Simulation summary

1. amorphous SiO2 bearing 4.1 OH groups per square nanometer, C atom (in a molecule with no bond to the surface; bonded to H, 2 C and Mo; one of 12 alike) of intact adsorbed Mo(C6H6)2, surface coverage 0.69 nm⁻²: HSE06 ΔSCF on r2SCAN+rVV10 geometries (remark: its lab check passed, but had no case like this; one small patch, and a learned potential made the glass; the surface is metastable, as it has a lower form) core-level C 1s binding energy (from the vacuum level of the adsorbate-free surface, calibrated to one measured line) 290.11 eV
2. Ru(0001)-p(2×2)-O (θ = 1/4, hcp sites), C atom (bonded to 2 O and C) of intact adsorbed tBuCOOH, surface coverage 0.99 nm⁻²: r2SCAN ΔSCF on r2SCAN+rVV10 geometries (remark: its lab check passed, but had no case like this) core-level C 1s binding energy (from the Fermi level, calibrated to one measured line) 287.45 eV
3. bare Co(0001), C atom (bonded to 3 H and C; one of 2 alike) of intact adsorbed acetylacetone (enol), coverage 1.19 per nm²: PBEsol ΔSCF on r2SCAN+rVV10 geometries (remark: its lab check passed, but had no case like this) core-level C 1s binding energy (from the Fermi level, calibrated to one measured line) 284.50 eV
4. Ir(111), with a quarter layer of O in fcc hollows (2×2), C atom (in C2H5Ga; bonded to 3 H and C) of reacted GaEt3 (split into C2H5Ga (on Ir and O), C2H5 (on O) and C2H5 (on Ir)), coverage 0.98 per nm²: RPBE ΔSCF on r2SCAN+rVV10 geometries (remark: its lab check passed, but had no case like this; other products may be lower) core-level C 1s binding energy (from the Fermi level, calibrated to one measured line) 284.14 eV
5. bare α-Al2O3(0001), C atom (bonded to H and 2 C; C-C 1.40 to 1.41 Å; one of 2 alike) of intact adsorbed ZrCp(NMe2)3, coverage 0.73 per nm²: r2SCAN ΔSCF on r2SCAN+rVV10 geometries (remark: its lab check passed, but had no case like this; partly dissociated, with a bond stretched by over 18%; at best metastable, as a reacted form is lower) core-level C 1s binding energy (from the vacuum level of the adsorbate-free surface, calibrated to one measured line) 289.46 eV
6. O-covered Mo(110) (0.50 ML, threefold sites, 2×1), C atom (bonded to 3 H and Al; one of 2 alike) of intact adsorbed AlMe3, surface coverage 0.89 nm⁻²: r2SCAN ΔSCF on r2SCAN+rVV10 geometries (remark: its lab check passed, but had no case like this; at best metastable, as a reacted form is lower) core-level C 1s binding energy (from the Fermi level, calibrated to one measured line) 283.02 eV
7. bare AlN(10-10), C atom (bonded to H and 2 C, and to Al of the surface; one of 2 alike) of intact adsorbed RuCp2, coverage 1.08 per nm²: HSE06 ΔSCF on r2SCAN+rVV10 geometries (remark: its lab check passed, but had no case like this; partly dissociated, with a bond stretched by over 18%) core-level C 1s binding energy (from the vacuum level of the adsorbate-free surface, calibrated to one measured line) 289.47 eV
8. bare NiSi(010), in the setting Pnma, whose b is the shortest axis, C atom (in CH3; bonded to 3 H, and to Si of the surface) of reacted AlHMe2 (split into CH4Al (on Ni and Si) and CH3 (on Si)), coverage 0.89 per nm²: RPBE ΔSCF on r2SCAN+rVV10 geometries (remark: its lab check passed, but had no case like this; the thin slab distorts; the surface is metastable, as it has a lower form; other products may be lower) core-level C 1s binding energy (from the Fermi level, calibrated to one measured line) 283.55 eV
9. gaseous (3-aminopropyl)triethoxysilane (APTES), C atom (bonded to 2 H and 2 C), isolated, in vacuum: RPBE ΔSCF on r2SCAN+rVV10 geometries core-level C 1s binding energy (from the vacuum level, calibrated to one measured line) 290.14 eV, core-level C 1s binding-energy shift (relative to C bonded to 4 H in gaseous CH4) -0.70 eV
10. gaseous ethoxytrimethylsilane (SiMe3(OEt)), C atom (bonded to 3 H and Si; one of 3 alike), isolated, in vacuum: PBEsol ΔSCF on r2SCAN+rVV10 geometries core-level C 1s binding energy (from the vacuum level, calibrated to one measured line) 289.84 eV, core-level C 1s binding-energy shift (relative to C bonded to 4 H in gaseous CH4) -1.00 eV
11. bare (110) face of RuAl, C atom (in C6H15O3Si; bonded to 2 H, O and C; one of 3 alike) of reacted Si(OEt)4 (split into C6H15O3Si (on Al and Ru) and C2H5O (on Al and Ru)), surface coverage 1.00 nm⁻²: r2SCAN ΔSCF on r2SCAN+rVV10 geometries (remark: its lab check passed, but had no case like this; other products may be lower) core-level C 1s binding energy (from the Fermi level, calibrated to one measured line) 286.67 eV
12. H-terminated Si(100)-(2×1) (one H per dimer atom), C atom (in C10H10Ni; bonded to H and 2 C, and to Si of the surface; one of 2 alike) of reacted NiCp2 (inserted into a surface Si-Si bond), surface coverage 0.85 nm⁻²: HSE06 ΔSCF on r2SCAN+rVV10 geometries (remark: its lab check passed, but had no case like this; other products may be lower) core-level C 1s binding energy (from the vacuum level of the adsorbate-free surface, calibrated to one measured line) 288.98 eV
13. bare TiN(100), C atom (in C2H6N; bonded to 3 H and N; one of 2 alike) of the adsorbed product of the step SiMe3(NMe2) → SiMe3* + NMe2*, coverage 0.86 per nm²: RPBE ΔSCF on r2SCAN+rVV10 geometries (remark: its lab check passed, but had no case like this; the product may have lower forms; the hole is probably overscreened in this small cell) core-level C 1s binding energy (from the Fermi level, calibrated to one measured line) 286.16 eV
14. hydroxylated MgO(111), with 13.1 bridging OH per nm², C atom (in CH3O3S; bonded to 3 H and S) of the adsorbed product of the step OH* + MeSO3H → O3SMe* + H2O, coverage 1.09 per nm²: PBEsol ΔSCF on r2SCAN+rVV10 geometries (remark: its lab check passed, but had no case like this; the product may have lower forms) core-level C 1s binding energy (from the vacuum level of the adsorbate-free surface, calibrated to one measured line) 289.03 eV
15. hydroxylated monoclinic HfO2(-111) surface (2.3 terminal OH/nm², 2.3 bridging OH/nm²), C atom (bonded to 3 H and N; one of 10 alike) of intact adsorbed Ta(NMe2)5, surface coverage 0.76 nm⁻²: r2SCAN ΔSCF on r2SCAN+rVV10 geometries (remark: its lab check passed, but had no case like this; at best metastable, as a reacted form is lower) core-level C 1s binding energy (from the vacuum level of the adsorbate-free surface, calibrated to one measured line) 290.27 eV
16. bare (110) face of NiAl, C atom (bonded to 3 H and C; one of 3 alike) of intact adsorbed GaEt3, surface coverage 1.08 nm⁻²: RPBE ΔSCF on r2SCAN+rVV10 geometries (remark: its lab check passed, but had no case like this; at best metastable, as a reacted form is lower) core-level C 1s binding energy (from the Fermi level, calibrated to one measured line) 284.31 eV
17. gaseous tris(ethylcyclopentadienyl)yttrium (Y(EtCp)3), C atom (bonded to H, 2 C and Y; C-C 1.41 Å, C-Y 2.73 Å; one of 6 alike), isolated, in vacuum: HSE06 ΔSCF on r2SCAN+rVV10 geometries (remark: its lab check passed, but lacked some of these elements) core-level C 1s binding energy (from the vacuum level, calibrated to one measured line) 289.30 eV, core-level C 1s binding-energy shift (relative to C bonded to 4 H in gaseous CH4) -1.54 eV
18. pristine tungsten (110) substrate, C atom (bonded to 3 H and C) of intact adsorbed MeCHO, surface coverage 0.88 nm⁻²: PBEsol ΔSCF on r2SCAN+rVV10 geometries (remark: its lab check passed, but had no case like this) core-level C 1s binding energy (from the Fermi level, calibrated to one measured line) 284.75 eV
19. bare a-InGaZnO4 surface, C atom (bonded to H and 2 C, and to Zn of the surface) of intact adsorbed MgCp2, surface coverage 0.86 nm⁻²: r2SCAN ΔSCF on r2SCAN+rVV10 geometries (remark: its lab check passed, but had no case like this; one small patch, and a learned potential made the glass; partly dissociated, with a bond stretched by over 18%; at best metastable, as a reacted form is lower) core-level C 1s binding energy (from the vacuum level of the adsorbate-free surface, calibrated to one measured line) 289.87 eV
20. gaseous 4-methylamino-3-penten-2-one (Hacnac), C atom (bonded to 3 H and C; C-C 1.51 Å), isolated, in vacuum: PBEsol ΔSCF on r2SCAN+rVV10 geometries core-level C 1s binding energy (from the vacuum level, calibrated to one measured line) 290.19 eV, core-level C 1s binding-energy shift (relative to C bonded to 4 H in gaseous CH4) -0.65 eV
21. gaseous trimethylaluminium dimer (Al2Me6), C atom (bonded to 3 H and Al; one of 4 alike), isolated, in vacuum: HSE06 ΔSCF on r2SCAN+rVV10 geometries (remark: its lab check passed, but lacked some of these elements) core-level C 1s binding energy (from the vacuum level, calibrated to one measured line) 289.23 eV, core-level C 1s binding-energy shift (relative to C bonded to 4 H in gaseous CH4) -1.61 eV
22. distorted, bare (100) slab of cubic TaN, C atom (bonded to O and 2 C) of intact adsorbed acetylacetone (enol), surface coverage 0.65 nm⁻²: r2SCAN ΔSCF on r2SCAN+rVV10 geometries (remark: its lab check passed, but had no case like this; the thin slab distorts; the surface is metastable, as it has a lower form; the slab is probably too thin, so it may be 0.4 eV off; at best metastable, as a reacted form is lower) core-level C 1s binding energy (from the Fermi level, calibrated to one measured line) 286.32 eV
23. bare Al(111), C atom (in C2H6N; bonded to 3 H and N; one of 2 alike) of the adsorbed product of the step Hf(NMe2)4 → Hf(NMe2)3* + NMe2*, coverage 0.91 per nm²: r2SCAN ΔSCF on r2SCAN+rVV10 geometries (remark: its lab check passed, but had no case like this; the product may have lower forms) core-level C 1s binding energy (from the Fermi level, calibrated to one measured line) 285.62 eV
24. gaseous ethanethiol (EtSH), C atom (bonded to 3 H and C), isolated molecule: RPBE ΔSCF on r2SCAN+rVV10 geometries core-level C 1s binding energy (from the vacuum level, calibrated to one measured line) 290.85 eV, core-level C 1s binding-energy shift (relative to C bonded to 4 H in gaseous CH4) 0.01 eV